Simulation summary

PBEsol ΔSCF on HSE06 geometries gives an O atom (bonded to 2 Si at 1.62 to 1.69 Å with an angle of 140°; 3.4 Å from the defect's centre; 1.0 Å into the amorphous SiO2 from the Si/SiO2 interface at the channel's upper face) at a Si dangling bond (backed by three Si) (charge -1; 0.2 Å into the Si from the Si/SiO2 interface at the channel's upper face) in a stack of ZrO₂/SiO₂/(001) Si heterostructure (remark: atoms' shifts narrowly missed their lab check; one small model of the interface) an O 1s chemical shift relative to the same atom in the absence of the defect of -0.44 eV, a contribution of initial-state effects to the oxygen 1s XPS shift compared with the same atom without the defect of -0.44 eV and a ΔEB^final(O 1s), screening term only, vs. the same atom without the defect of 0.00 eV. PBE0-D3(BJ)/SMD//B3LYP-D4 gives the oxidation of the Si–Ge bond in the SiGe cluster model Si(OH)₃-Ge(GeH₃)₃ by H₂O₂ in aqueous solution (reactants plus 3 explicit H2O, etchant conc. 1 M, multistep oxidative route) (remark: this method missed its lab check) a ΔGRC relative to isolated reactants (T = 25 °C) of 8.6 kJ/mol, a free energy ΔG of the reaction intermediate referenced to infinitely separated reactants (adduct, 25 °C) of 69.5 kJ/mol, a G(TS2) − G(separated reactants) at 25 °C (TS2: Ge–O formation, Si–Ge and O–O cleavage, H transfer) of 76.2 kJ/mol and a Gibbs free energy change from the separated reactants to the product complex at 25 °C of -429.0 kJ/mol. r2SCAN gives V_O near the interface of orthorhombic HfO₂ with its (100) face on amorphous SiO₂ (distance to interface 2 = 2.1 Å, in a-SiO₂, Si coordination number 2) (remark: one site in one model; not converged with the cell's size; the same calculation in HSE06 missed its lab check) an ε(+2/0) − E_VBM (orthorhombic HfO₂) of 0.71 eV. r²SCAN on HSE06 geometries predicts that a Ti_Al-Si_Al pair in wurtzite aluminium nitride [P6₃mc] (charge +1, spin 1/2, about C1 symmetry, nucleus: Al with 4 N at 1.88 to 1.90 Å, 3.02 Å from the atom with the most spin) (remark: the sign means little, as η is near 1) has an e²qQ/h of ²⁷Al of 2.59 MHz. r2SCAN gives an O atom (bonded to 3 In and 1 Zn; to 4 In without the defect; 3.85 Å from the defect) at interstitial H (charge +1; as a hydroxyl; nearest metals Zn at 2.5 Å, In at 2.8 Å, In at 2.9 Å, In at 3.0 Å and In at 3.0 Å) in amorphous In-Ga-Zn-O (In:Ga:Zn = 10:1:1) (remark: not checked against measurements; a learned potential made the glass; the structure isn't a minimum in HSE06; includes a lasting rearrangement of the glass; without the cell's charged background, about 0.2 eV higher per unit of positive charge; with the core hole its sign may differ) an initial-state contribution to the O 1s binding energy shift from the average over O atoms in the defect-free film of 0.07 eV and an initial-state O 1s core-level binding energy shift relative to the same atom in the defect-free structure of 0.09 eV. transition-state theory on rev-vdW-DF2 gives a single V adatom on θ-TaN(0001) carrying a complete NH layer on the next N sites (remark: the same calculation in r2SCAN+rVV10 missed its lab check on barriers; an idealized termination) a single-path hopping rate in the most favorable direction at 25 °C of 7.4e-17 s⁻¹, a single-path hopping rate in the most favorable direction at 100 °C of 5.4e-11 s⁻¹, a single-path hopping rate in the most favorable direction at 250 °C of 0.00026 s⁻¹ and a single-path hopping rate in the most favorable direction at 400 °C of 1.3 s⁻¹. HSE06 predicts that Ru_Ti in rutile titanium(IV) oxide (charge -1, spin 1/2, about D2h symmetry, nucleus: O with 3 Ti at 1.93 to 2.01 Å, 4.08 Å from the atom with the most spin, mean of 8 alike) has an oxygen-17 hyperfine interaction tensor eigenvalue closest to zero of 0.00 MHz, a ¹⁷O principal hyperfine coupling constant (middle by magnitude) of 0.03 MHz, a ¹⁷O A-tensor eigenvalue of largest magnitude of -0.99 MHz and a core correction A1c to the ¹⁷O Fermi-contact hyperfine coupling of 0.16 MHz. ωB97M-V//r²SCAN+rVV10 gives the reaction O-H* + VOCl3 → O-VCl3(OH)* (addition across a double bond) on α-cristobalite SiO₂(101) with 4.9 single Si-OH groups per nm² (surface cell area 1.63 nm²) (remark: not checked against measurements) an adsorption energy prior to reaction, negative for binding of -0.48 eV and a reaction energy relative to the separated reactants of 0.18 eV. DD-PBE0 on HSE06 geometries predicts that As on Si's site next to B on C's site in 4H-SiC [P63mc] (4H polytype, charge +1, spin 1/2, on the quasi-cubic site of C and the quasi-cubic site of Si, about C1 symmetry, nucleus: Si with 3 C at 1.87 to 1.91 Å and 1 B at 1.98 Å, 1.98 Å from the atom with the most spin) (remark: probably depends on the cell's size; the isotropic part lacks core polarization) has an isotropic hyperfine interaction with the ²⁹Si nucleus of 3.33 MHz and an anisotropic part b of the silicon-29 hyperfine interaction (where A∥ = a + 2b) of -10.9 MHz. binary-encounter-Bethe (BEB) theory on G0W0 levels//ωB97X-D3(BJ) predicts that gaseous SiCl2(OH)2 (name: dichlorodihydroxysilane) (remark: not checked against measurements) has a Maxwell-averaged electron ionisation rate coefficient ⟨σv⟩ at Te = 2 eV of 1.4e-16 m³/s, a Maxwell-averaged electron ionisation rate coefficient ⟨σv⟩ at Te = 3 eV of 1.6e-15 m³/s, a Maxwell-averaged electron ionisation rate coefficient ⟨σv⟩ at Te = 5 eV of 1.3e-14 m³/s and a Maxwell-averaged electron ionisation rate coefficient ⟨σv⟩ at Te = 10 eV of 7.8e-14 m³/s. rev-vdW-DF2 predicts that the reaction ZrI₄* + AlCl₂* → AlCl₂I* + ZrI₃* on Al-terminated D023-ZrAl₃(110) (remark: this method missed its lab check) has an activation energy relative to the separately adsorbed reactants of 0.39 eV. ωB97X-D3(BJ) predicts that the gas-phase reaction Ru(dmpd)2 + Si(OH)(NH2)3 → Ru(OSi(NH2)3)(dmpd) + Hdmpd (second reactant: a molecular model of a silanol on nitride; surface modeled: silicon nitride; Hdmpd: 2,4-dimethyl-1,3-pentadiene, dmpd: 2,4-dimethylpentadienyl) has a r_H–C (new bond in product 2) of 1.10 Å and a Mayer bond order of the new H-C bond in the second product of 0.96. B3LYP-D4/C-PCM gives the aqueous cleavage of the Si-O bond of SiF-O at a corner of the cube Si8O12, whose other corners bear H (a cluster model of SiO2) by H3PO4 (microsolvated by 3 extra waters, 1 mol/L etchant, associative route) (remark: this method missed its lab check) a rise in G at 25 °C evaluated between the same two points as the ωB97M-V barrier of 62.5 kJ/mol. r²SCAN on r²SCAN+rVV10 geometries predicts that a surface Co atom (bonded to 9 Co, and to I of the adsorbate; 0.1 Å above the adsorbate-free surface's top heavy atom; one of 2 alike) beside intact adsorbed EtI on bare Co(0001) surface (adsorbate coverage of 1.19 per nm²) (remark: at best metastable, as a reacted form is lower) has a ground-state QTAIM charge of Co of 0.00 e, a final-state partial charge on Co from Bader analysis, including the charge of the core hole of -0.09 e, a spin magnetic moment localised on the cobalt site in the ground state (GS) of 1.75 μB and a spin magnetic moment localised on the cobalt site with the core-level vacancy present of 0.46 μB. r²SCAN+rVV10 predicts that the reaction Si-O + H2 → Si-H + H-O of one molecule with one Si-O bond in borosilicate glass with an atomic ratio B:Si = 4:15 (modeled as Si₃₀B₈O₇₂) (at one 1.63 Å bond picked for a low transition state and for a low product, with the attacked Si bonded to 4 O, and the leaving O to 1 B and 1 Si at an angle of 137° to the bond) (remark: not checked against measurements; the glass is a bond-switching model) has an energy of the pre-reaction complex relative to the gas-phase molecule and the bare glass of 0.07 eV. r²SCAN with half a core hole predicts that an O atom (neighbours In at 2.15 Å (which has 5 O), In at 2.17 Å (6 O), In at 2.18 Å (5 O), Zn at 2.24 Å (5 O)) in amorphous In-Zn-O with In:Zn = 5:1 (quenched, defect-free, sample ID 1, 1 eV broadening applied, energy calibrant: measured ZnO peak) (remark: such values missed their lab check; a learned potential made the glass) has an O K-edge absorption onset at a cross section of 0.25 Mb of 531.34 eV, an E_centroid (O K-edge XAS, 528–548 eV) of 538.10 eV, an oxygen K-edge absorption peak energy (1st of 3 peaks) of 533.9 eV, an energy of the 2nd of 3 peaks in the O K-edge XANES of 537.0 eV and an energy of the 3rd of 3 absorption maxima at the oxygen K edge of 539.6 eV. r²SCAN with HSE06 band edges predicts that Crᵢ in lead zirconate titanate 50/50 (Pb₂ZrTiO₆) [R3m] (remark: a lower state may be missing; less sure for a partly filled d or f shell; may be too deep; the host's gap is unsure; only probably shallow) has a trap level Et − Ev (0/+) of 3.88 eV and a trap depth Ec − Et (0/+) of 0.00 eV. r²SCAN+rVV10//rev-vdW-DF2 predicts that the reaction Al(acac)I2* → Al(acac)I* + I* on Al-terminated Ni2Al3(10-11) (acac: acetylacetonate) (remark: the same calculation in rev-vdW-DF2 missed its lab check; no saddle, as the path falls straight to the products) has a forward barrier on the proposed reaction coordinate, measured from the adsorbed reactant of 0.04 eV and an energy of the highest point on the proposed path relative to the gas-phase reactant of -3.06 eV. HSE06 (partly with r²SCAN force constants) + T-matrix and Boltzmann transport gives Se_O in monoclinic gallium sesquioxide (off-site Se on a threefold O site with two octahedral Ga neighbors, q = +2, 1×10²⁰ cm⁻³ defects, no phonon scattering by free carriers, axes labeled so that b < c < a) (remark: the same calculation in r2SCAN missed its lab check on dopants that give free carriers; the defect's scattering is probably a little low) a lattice contribution to the thermal conductivity parallel to a at room temperature of 9.60 W m-1 K-1, a lattice contribution to the thermal conductivity along [010] at room temperature of 13.8 W m-1 K-1 and a lattice thermal conductivity perpendicular to the ab plane at room temperature of 12.6 W m-1 K-1. ωB97M-V//r²SCAN+rVV10 predicts that the reaction Hf(NMe2)* + F* + Ga(NMe2)3(g) → Hf(NMe2)2* + GaF(NMe2)2(g) at a top Hf atom (originally bonded to 6 F; already out on the surface, 6.3 Å from its lattice site) on fluorinated (1̄11)-oriented slab of monoclinic HfO₂ with 18.3 × 10¹⁴ fluorine atoms per cm² (after surface restructuring, in a cell of 1.31 nm²) (remark: not checked against measurements; includes a rearrangement of the surface; the surface has many rebuilt forms, and lower ones may exist; the surface is metastable, as it has a lower form) has an energy of reaction for ligand uptake of 0.30 eV. r²SCAN+rVV10 gives the reaction Si-H + HCl → Si-Cl + H2 of one molecule with one Si-H bond in a-Si:H supercell of composition H₁₂Si₁₀₈ (hydrogen atomic fraction 10%) (typical-bond average, N = 3) (remark: barely checked against measurements; a learned potential made the glass; some cells of the glass have a lower form; probably about 0.2 eV too low, to judge by coupled cluster on molecules) a ΔE‡ (relative to the separated gas molecule and glass) of 1.29 eV. DD-PBE0 on HSE06 geometries predicts that a Fᵢ-Cl_O pair in monoclinic zirconium(IV) oxide [P2₁/c] (charge +1, spin 1/2, on the O site with 3 Zr at a mean 2.09 Å, about C1 symmetry, nucleus: Zr with 7 O at 2.06 to 2.26 Å, 2.26 Å from the atom with the most spin) (remark: this charge is never the stable one; the isotropic part lacks core polarization) has a ⁹¹Zr dipolar hyperfine term T (A∥ = a_iso + 2T) of 0.40 MHz. r²SCAN+rVV10 predicts that single Ca atom on a suspended 1T-PtSe₂ monolayer containing a single Pt vacancy (adsorbed state for incidence from below) (remark: the atom pulls one of the sheet's from its place) has a Ca Bader charge of 1.49 e, a Hirshfeld magnetic moment of Ca of 0.00 μB, a total spin magnetic moment of 0.0 μB, a distance of closest approach between Ca and Se atoms of 2.80 Å and a distance of closest approach between Ca and Pt atoms of 3.16 Å. ωB97X-D3(BJ) predicts that the gas-phase protonolysis TS for SiF₃NH₂ + NH₃ → SiF₂(NH₂)₂ + HF (reaction path with 2S+1 = 1) has a length of the Si-F bond being cleaved of 2.17 Å, a Mayer bond order of the breaking Si–F bond of 0.38, a length of the H-N bond being cleaved of 1.24 Å, a Mayer bond order of the breaking H–N bond of 0.51, a r_Si–N (forming bond) of 1.81 Å and a MBO(Si···N) for the bond being formed of 0.92. r2SCAN gives Li diffusing interstitially in niobium disilicide (NbSi₂) [P6₂22] (remark: not checked against measurements) an Em along [100] of 1.12 eV, a migration energy for three-dimensional diffusion of 1.48 eV and a formation energy of the highest transition state for Li migration, referenced to bulk Li of 3.50 eV. ωB97M-V/C-PCM//B3LYP-D4 gives the aqueous cleavage of the Ti-O bond of TiF3-OTi(OH)3 (a cluster model of TiO2) by HCl (3 further explicit waters, etchant at 1 mol/L, its parts already together, a path on which the metal first binds the new group) (remark: this method missed its lab check; the metal has fewer neighbors than in many solids, so may react far more easily than its film; the metal may hold too few waters; ωB97M-V's barriers on metals are below measured ones; forms with a further bridge, which can be much lower, were left out) an activation free energy at 25 °C (largest rise from the reactants or any earlier minimum) of 64.8 kJ/mol and a log10(k_Eyring/s⁻¹) per bond at 25 °C with 1 mol/L pre-associated etchant of 1.4. PBEsol on HSE06 geometries predicts that a Liᵢ-Pt_Si pair in c-elemental silicon (charge 0, spin 1/2, about C1 symmetry, nucleus: Pt with 4 Si at 2.34 to 2.36 Å and 1 Li at 2.50 Å, part of the defect and with the most spin) (remark: transition-metal guests' couplings missed their lab check; the ground state is unsure; much of the isotropic part may be the PAW potential's error; the orbital term is left out, and may be large) has an isotropic ¹⁹⁵Pt hyperfine coupling constant A_iso of -98.8 MHz. r2SCAN gives an O atom (neighbours Ga at 1.89 Å (which has 5 O), Ga at 1.91 Å (4 O), In at 2.20 Å (5 O); 2.2 Å from the defect) at an O vacancy holding one H (charge +1; as H on metal; the missing O was bonded to 3 Ga; nearest metals Ga at 1.9 Å, Ga at 2.1 Å, Ga at 2.4 Å, Ga at 3.4 Å and Ga at 3.6 Å) in amorphous In-Ga-O with In:Ga = 1:5 (remark: not checked against measurements; a learned potential made the glass; includes a lasting rearrangement of the glass; without the cell's charged background, about 0.2 eV higher per unit of positive charge; with the core hole its sign may differ) an initial-state contribution to the O 1s binding energy shift from the average over O atoms in the defect-free film of 0.45 eV and an initial-state O 1s core-level binding energy shift relative to the same atom in the defect-free structure of 0.79 eV. r2SCAN predicts that an IrAl₃(101̄0) slab [P6₃/mmc] (Na3As-type structure, 18.5 Å slab, relaxed in the 1×1 cell, a cut that shares one atomic plane's atoms between the two sides, with Al outermost on both sides, for the outermost Al atom) has an outward displacement from the ideal bulk position of -0.06 Å, a displacement parallel to the surface from the ideal bulk site of 0.00 Å, a Bader charge of 1.38 e and a shortest aluminum-iridium distance of 2.45 Å. r2SCAN predicts that Ru_Ni in dinickel silicide (Ni₂Si) [Pnma] (most stable of the symmetry-inequivalent sites) (remark: not checked against measurements) has a Ru impurity formation energy, referenced to bulk Ru and bulk Ni of 0.07 eV. ωB97X-D3(BJ) predicts that the product complex of the gas-phase protolysis Ru(acac)2(CO)2 + HI → Ru(acac)I(CO)2 + Hacac (singlet; Hacac: acetylacetone (enol), acac: acetylacetonate) has a ruthenium–oxygen distance for the bond that the reaction cleaves of 2.15 Å, a Mayer bond order of the Ru–O bond broken in the reaction of 0.20, a hydrogen–iodine distance for the bond that the reaction cleaves of 4.20 Å, a Mayer bond order of the H–I bond broken in the reaction of 0.00, a separation of the ruthenium and iodine atoms between which the reaction forms a bond of 2.65 Å and a ruthenium-iodine bond order from Mayer analysis for the bond that the reaction forms of 1.00. rev-vdW-DF2 gives adsorbed HCl on θ-CuAl₂(101) with mixed Al/Cu termination a ZPE change on adsorption of 0.01 eV, a q_Bader(ads) of -0.11 e, a Δφ on adsorption at 1.41 nm² per adsorbate of 0.16 eV and a top harmonic vibrational frequency of the adsorbed species of 2324 cm⁻¹.